DFT results

| Crystal | Case | Theory | Remark | Height of the +1/0 charge-state transition level above the valence band maximum of monoclinic ZrO$_{2}$ [eV] |
|---|---|---|---|---|
| hydrogen interstitial near the interface between monoclinic ZrO$_{2}$(001) and amorphous SiO$_{2}$ | z = 6.8 Å into a-SiO$_{2}$ (z = 0 at interface 2), nearest bonded atoms 1 O at q = +1 and 1 Si at q = -1 | TASK | one site in one model; a metastable level in HSE06; its depth differs with its charge; the same calculation in HSE06 missed its lab check | 4.39 |